Calculated properties

A Li atom occupying an In lattice site (Li_In) in bixbyite indium oxide (space group Ia-3) (charge -2, on the In site with 6 O at 2.13 to 2.23 Å, atom: In with 6 O at 2.12 to 2.23 Å, 3.4 Å from the defect) was studied in PBEsol ΔSCF on r²SCAN geometries (remark: such values missed their lab check, which had only other elements), where its In 3d binding energy shift with respect to the corresponding site in the pristine bulk equals -0.83 eV and its ΔEB(In 3d) relative to the perfect-crystal In site average equals -0.86 eV. Within r²SCAN ΔSCF, an In atom (with a share of the trapped electrons; neighbours O at 2.14, 2.16 and 2.22 Å; nearest metal In at 2.72 Å; 3.39 Å from the defect) at interstitial H (charge -1; as a hydroxyl; nearest metals Zn at 2.5 Å, Zn at 2.6 Å, Ga at 2.7 Å, In at 2.8 Å and Ga at 3.0 Å) in amorphous In-Ga-Zn oxide (In:Ga:Zn = 2:1:1) (remark: not checked against measurements; a learned potential made the glass; the structure isn't a minimum in HSE06; metals trap two of the electrons, and in HSE06 such forms are almost never as stable as charge +1; includes a lasting rearrangement of the glass; without the cell's charged background, about 0.2 eV higher per unit of positive charge) is found to have a core-electron binding energy shift ΔCEBE of In 3d from the In mean in the defect-free film of 0.04 eV. Within r²SCAN ΔSCF, an In atom (with a share of the trapped electrons; neighbours O at 2.25, 2.30, 2.35, 2.56 and 2.64 Å; nearest metal Zn at 2.84 Å; 3.27 Å from the defect) at interstitial H (charge -1; as a hydroxyl; nearest metals Ga at 2.3 Å, Zn at 2.6 Å, Ga at 2.7 Å, Zn at 2.9 Å and Zn at 3.3 Å) in amorphous oxide with a metal composition of In:Ga:Zn = 1:3:2 (remark: not checked against measurements; a learned potential made the glass; metals trap two of the electrons, and in HSE06 such forms are almost never as stable as charge +1; without the cell's charged background, about 0.2 eV higher per unit of positive charge) is found to have a core-electron binding energy shift ΔCEBE of In 3d from the In mean in the defect-free film of -0.50 eV. Within r²SCAN ΔSCF, a metal with a share of the trapped electrons at an O vacancy (charge 0) in InGaZnO4 in a low-density amorphous state at 5.24 g/cm³ (remark: not checked against measurements; a learned potential made the glass; some sites include a lasting rearrangement of the glass) is found to have a ΔEB(In 3d) relative to the In average in the defect-free film (mean of 19 sites where the atom is In) of -0.10 eV, a lowest In 3d chemical shift from the mean indium binding energy in the defect-free film (19 sites where the atom is indium) of -0.70 eV, a maximum ΔEB(In 3d) over 19 In-occupied sites, referenced to the mean for In in the defect-free film of 0.69 eV, a 1-sigma scatter of the In 3d core-electron binding energy shift (ΔCEBE) across 19 sites where the atom concerned is indium of 0.37 eV, a mean In 3d core-level binding-energy shift over the 9 sites bonded to 3 O (relative to the In mean in the defect-free film) of -0.07 eV and a mean In 3d core-level binding-energy shift over the 9 sites bonded to 4 O (relative to the In mean in the defect-free film) of -0.22 eV. Within LAK ΔSCF on r²SCAN geometries, an In atom (with a share of the trapped electrons; neighbours O at 2.16, 2.17, 2.35 and 2.48 Å; nearest metal Zn at 2.57 Å; 2.58 Å from the defect) at interstitial H (charge -1; as a hydroxyl; nearest metals In at 2.6 Å, Ga at 2.6 Å, Ga at 2.8 Å, In at 2.8 Å and In at 3.1 Å) in amorphous oxide with a metal composition of In:Ga:Zn = 10:1:1 (remark: not checked against measurements; a learned potential made the glass; it may ionize in a larger cell; metals trap two of the electrons, and in HSE06 such forms are almost never as stable as charge +1; includes a lasting rearrangement of the glass; without the cell's charged background, about 0.2 eV higher per unit of positive charge) is found to have a core-electron binding energy shift ΔCEBE of In 3d from the In mean in the defect-free film of -0.08 eV. An In atom (bonded to 6 O at 2.09 to 2.38 Å; 5.1 Å into the amorphous In2O3 from the interface) in a stack of all-amorphous HfO2-on-In2O3 stack was studied in r²SCAN ΔSCF on HSE06 geometries (remark: atoms' shifts narrowly missed their lab check; one small model of the interface), where its In 3d binding energy shift relative to the average inside the amorphous In2O3 equals -0.29 eV. An In atom (neighbours O at 2.04, 2.10, 2.11 and 2.34 Å; H at 1.87 Å; nearest metal In at 3.36 Å; 1.87 Å from the defect) at interstitial H (charge -1; as H on metal; nearest metals In at 1.9 Å, In at 2.0 Å, In at 2.7 Å, In at 2.9 Å and In at 3.4 Å) in a-InZnO (In:Zn = 5:1) was studied in HSE06 ΔSCF on r²SCAN geometries (remark: not checked against measurements; a learned potential made the glass; usually not the lowest form at this charge; includes a lasting rearrangement of the glass; without the cell's charged background, about 0.2 eV higher per unit of positive charge), where its core-electron binding energy shift ΔCEBE of In 3d from the In mean in the defect-free film equals -0.33 eV. An In atom (with a share of the trapped electrons; neighbours O at 2.14, 2.17 and 2.18 Å; nearest metal In at 3.07 Å; 1.49 Å from the defect) at an O vacancy (charge 0; the missing O was bonded to 4 In; nearest metals In at 1.5 Å, In at 2.1 Å, In at 2.2 Å, In at 2.6 Å and Zn at 3.7 Å) in amorphous oxide with a metal composition of In:Ga:Zn = 5:1:6 was studied in HSE06 ΔSCF on r²SCAN geometries (remark: not checked against measurements; a learned potential made the glass), where its core-electron binding energy shift ΔCEBE of In 3d from the In mean in the defect-free film equals -0.38 eV. An In atom (with a share of the trapped electrons; neighbours O at 2.04, 2.42 and 2.43 Å; H at 2.35 Å; nearest metal In at 2.82 Å; 2.22 Å from the defect) at an O vacancy holding one H (charge -1; as H on metal; the missing O was bonded to 1 In and 3 Zn; nearest metals Zn at 1.8 Å, Zn at 2.1 Å, In at 2.2 Å, Zn at 2.4 Å and Zn at 3.3 Å) in a-InZnO (In:Zn = 1:1) was studied in LAK ΔSCF on r²SCAN geometries (remark: not checked against measurements; a learned potential made the glass; it may ionize in a larger cell; metals trap two of the electrons, and in HSE06 such forms are almost never as stable as charge +1; without the cell's charged background, about 0.2 eV higher per unit of positive charge), where its core-electron binding energy shift ΔCEBE of In 3d from the In mean in the defect-free film equals -0.07 eV. Within HSE06 ΔSCF on r²SCAN geometries, an In atom (with a share of the trapped electrons; neighbours O at 2.14, 2.19, 2.25 and 2.64 Å; nearest metal Zn at 2.62 Å; 3.21 Å from the defect) at interstitial H (charge -1; as a hydroxyl; nearest metals In at 2.6 Å, In at 2.8 Å, In at 2.9 Å, Ga at 3.0 Å and In at 3.1 Å) in amorphous In-Ga-Zn oxide (In:Ga:Zn = 2:2:1) (remark: not checked against measurements; a learned potential made the glass; the structure isn't a minimum in HSE06; metals trap two of the electrons, and in HSE06 such forms are almost never as stable as charge +1; includes a lasting rearrangement of the glass; without the cell's charged background, about 0.2 eV higher per unit of positive charge) is found to have a core-electron binding energy shift ΔCEBE of In 3d from the In mean in the defect-free film of -0.33 eV. Within r²SCAN ΔSCF, an In atom (with a share of the trapped electrons; neighbours O at 2.16, 2.22 and 2.26 Å; H at 2.28 Å; nearest metal In at 2.80 Å; 1.71 Å from the defect) at an O vacancy holding one H (charge -1; as H on metal; the missing O was bonded to 2 In and 1 Zn; nearest metals In at 1.7 Å, In at 2.1 Å, Zn at 2.1 Å, In at 3.4 Å and In at 3.5 Å) in amorphous In-Ga-Zn oxide (In:Ga:Zn = 4:2:3) (remark: not checked against measurements; a learned potential made the glass; metals trap two of the electrons, and in HSE06 such forms are almost never as stable as charge +1; without the cell's charged background, about 0.2 eV higher per unit of positive charge) is found to have a core-electron binding energy shift ΔCEBE of In 3d from the In mean in the defect-free film of 0.17 eV. An In atom (neighbours O at 2.06, 2.09, 2.12, 2.15 and 2.39 Å; nearest metal In at 3.29 Å; 2.2 Å from the defect) at an O vacancy (charge +2; the missing O was bonded to 2 In and 1 Ga; nearest metals In at 2.2 Å, In at 2.2 Å, Ga at 2.3 Å, Ga at 3.5 Å and Ga at 3.5 Å) in amorphous In-Ga oxide (In:Ga = 1:1) was studied in r²SCAN ΔSCF (remark: not checked against measurements; a learned potential made the glass; without the cell's charged background, about 0.2 eV higher per unit of positive charge), where its core-electron binding energy shift ΔCEBE of In 3d from the In mean in the defect-free film equals 0.66 eV. Within HSE06 ΔSCF on r²SCAN geometries, an In atom (with a share of the trapped electrons; neighbours O at 2.11, 2.15 and 2.17 Å; nearest metal In at 2.71 Å; 2.01 Å from the defect) at an O vacancy holding one H (charge -1; as H on metal; the missing O was bonded to 2 In and 1 Ga; nearest metals In at 2.0 Å, In at 2.0 Å, In at 3.4 Å, In at 3.4 Å and In at 3.5 Å) in a-InGaO (In:Ga = 3:1) (remark: not checked against measurements; a learned potential made the glass; metals trap two of the electrons, and in HSE06 such forms are almost never as stable as charge +1; without the cell's charged background, about 0.2 eV higher per unit of positive charge) is found to have a core-electron binding energy shift ΔCEBE of In 3d from the In mean in the defect-free film of -0.13 eV. Within HSE06 ΔSCF on r²SCAN geometries, the nearest metal to an H on metal at an O vacancy holding one H (charge -1; with two electrons trapped on metals) in amorphous In-Ga-Zn oxide (In:Ga:Zn = 2:1:2) (remark: not checked against measurements; a learned potential made the glass; without the cell's charged background, about 0.2 eV higher per unit of positive charge; most sites may ionize in a larger cell; some sites aren't minima in HSE06; some sites include a lasting rearrangement of the glass; most sites are probably less stable than at charge +1) is found to have a ΔEB(In 3d) relative to the In average in the defect-free film (mean of 5 sites where the atom is In) of -0.11 eV, a lowest In 3d chemical shift from the mean indium binding energy in the defect-free film (5 sites where the atom is indium) of -0.28 eV and a maximum ΔEB(In 3d) over 5 In-occupied sites, referenced to the mean for In in the defect-free film of 0.20 eV. The metal atom (of those within 4 Å) whose 1s level changes most at an O vacancy (charge +2) in amorphous oxide with a metal composition of In:Ga:Zn = 3:1:2 was studied in LAK ΔSCF on r²SCAN geometries (remark: not checked against measurements; a learned potential made the glass; without the cell's charged background, about 0.2 eV higher per unit of positive charge; some sites include a lasting rearrangement of the glass), where its ΔEB(In 3d) relative to the In average in the defect-free film (mean of 12 sites where the atom is In) equals 0.50 eV, its lowest In 3d chemical shift from the mean indium binding energy in the defect-free film (12 sites where the atom is indium) equals -0.04 eV, its maximum ΔEB(In 3d) over 12 In-occupied sites, referenced to the mean for In in the defect-free film equals 0.86 eV, its mean In 3d core-level binding-energy shift over the 4 sites bonded to 4 O (relative to the In mean in the defect-free film) equals 0.67 eV, its mean In 3d core-level binding-energy shift over the 8 sites bonded to 5 O (relative to the In mean in the defect-free film) equals 0.41 eV and its ΔEB(Zn 2p) relative to the Zn average in the defect-free film (mean of 9 sites where the atom is Zn) equals 0.61 eV. An In atom (with a share of the trapped electrons; neighbours O at 2.08, 2.14, 2.23 and 2.28 Å; nearest metal In at 2.76 Å; 2.11 Å from the defect) at an O vacancy holding one H (charge -1; as H on metal; the missing O was bonded to 2 In and 1 Zn; nearest metals In at 1.6 Å, In at 2.1 Å, In at 2.2 Å, Zn at 2.6 Å and Zn at 3.1 Å) in amorphous In-Ga-Zn oxide (In:Ga:Zn = 3:1:1) was studied in LAK ΔSCF on r²SCAN geometries (remark: not checked against measurements; a learned potential made the glass; it may ionize in a larger cell; metals trap two of the electrons, and in HSE06 such forms are almost never as stable as charge +1; without the cell's charged background, about 0.2 eV higher per unit of positive charge), where its core-electron binding energy shift ΔCEBE of In 3d from the In mean in the defect-free film equals -0.43 eV. Within r²SCAN ΔSCF on HSE06 geometries, an In atom (bonded to 5 O at 2.16 to 2.38 Å and 1 N at 2.21 Å; bonded to the added N; 1.0 Å into the amorphous InGaZnO4 from the interface) at an O vacancy with added NH (charge 0; 1.2 Å into the amorphous InGaZnO4 from the interface) in a stack of all-amorphous Al2O3-on-InGaZnO4 stack (remark: atoms' shifts narrowly missed their lab check; one small model of the interface) is found to have an In 3d core-level shift (CLS) referenced to the same atom in the defect-free cell of -0.12 eV. Within LAK ΔSCF on r²SCAN geometries, a metal with a share of the trapped electrons at an O vacancy holding one H (charge -1; with two electrons trapped on metals) in a-InZnO (In:Zn = 1:3) (remark: not checked against measurements; a learned potential made the glass; without the cell's charged background, about 0.2 eV higher per unit of positive charge; most sites may ionize in a larger cell; some sites include a lasting rearrangement of the glass; most sites are probably less stable than at charge +1) is found to have a ΔEB(In 3d) relative to the In average in the defect-free film (mean of 5 sites where the atom is In) of -0.42 eV, a lowest In 3d chemical shift from the mean indium binding energy in the defect-free film (5 sites where the atom is indium) of -0.71 eV, a maximum ΔEB(In 3d) over 5 In-occupied sites, referenced to the mean for In in the defect-free film of -0.13 eV, a ΔEB(Zn 2p) relative to the Zn average in the defect-free film (mean of 10 sites where the atom is Zn) of 0.05 eV, a lowest Zn 2p chemical shift from the mean zinc binding energy in the defect-free film (10 sites where the atom is zinc) of -0.37 eV and a maximum ΔEB(Zn 2p) over 10 Zn-occupied sites, referenced to the mean for Zn in the defect-free film of 0.48 eV. Within LAK ΔSCF on r²SCAN geometries, an In atom (neighbours O at 2.11, 2.17, 2.25, 2.25 and 2.38 Å; H at 1.87 Å; nearest metal In at 3.23 Å; 1.8 Å from the defect) at an O vacancy holding one H (charge -1; as H on metal; the missing O was bonded to 4 In; nearest metals In at 1.8 Å, In at 2.0 Å, In at 2.6 Å, In at 2.8 Å and In at 3.4 Å) in amorphous oxide with a metal composition of In:Ga:Zn = 4:1:1 (remark: not checked against measurements; a learned potential made the glass; it may ionize in a larger cell; metals trap two of the electrons, and in HSE06 such forms are almost never as stable as charge +1; without the cell's charged background, about 0.2 eV higher per unit of positive charge) is found to have a core-electron binding energy shift ΔCEBE of In 3d from the In mean in the defect-free film of 0.21 eV. An In atom (neighbours O at 2.12, 2.13, 2.18, 2.22 and 2.28 Å; H at 1.95 Å; nearest metal Ga at 2.95 Å; 1.95 Å from the defect) at an O vacancy holding two H (charge 0; as two H on metals; the missing O was bonded to 4 In; nearest metals In at 2.1 Å, In at 2.2 Å, In at 2.6 Å, In at 2.6 Å and In at 3.5 Å) in a-InGaO (In:Ga = 2:1) was studied in r²SCAN ΔSCF (remark: not checked against measurements; a learned potential made the glass), where its core-electron binding energy shift ΔCEBE of In 3d from the In mean in the defect-free film equals 0.18 eV. An In atom (bonded to 4 As at 2.62 Å; 6.6 Å into the In0.5Al0.5As from the interface) in a stack of pseudomorphic In0.5Al0.5As on In0.5Ga0.5As(001) was studied in r²SCAN ΔSCF on HSE06 geometries (remark: atoms' shifts narrowly missed their lab check; one small model of the interface; the alloy is an ordered stand-in; includes this model's interface dipole), where its ΔBE(In 3d) vs. the In0.5Ga0.5As interior mean equals 0.09 eV. Within LAK ΔSCF on r²SCAN geometries, an In atom (neighbours O at 2.03, 2.03, 2.09, 2.34 and 2.40 Å; nearest metal Ga at 3.03 Å; 3.08 Å from the defect) at interstitial H (charge +1; as a hydroxyl; nearest metals Zn at 2.4 Å, In at 2.7 Å, In at 2.9 Å, In at 2.9 Å and In at 2.9 Å) in amorphous In-Ga-Zn oxide (In:Ga:Zn = 5:1:3) (remark: not checked against measurements; a learned potential made the glass; includes a lasting rearrangement of the glass; without the cell's charged background, about 0.2 eV higher per unit of positive charge) is found to have a core-electron binding energy shift ΔCEBE of In 3d from the In mean in the defect-free film of 0.21 eV.